initially bare GaAs(110), after adsorbing 5.9 F per nm², 1.35 nm² cell by r2SCAN+rVV10 (remark: a rebuilt layer, which a real surface needn't reach; from a provisional projection) => mean ICOHP in the starting surface of the gallium–arsenic back bonds that remain intact, surface Ga subsequently bonded to 1 added F -5.17 eV, post-modification mean ICOHP of surviving back bonds to As at surface Ga bonded to 1 added F -5.08 eV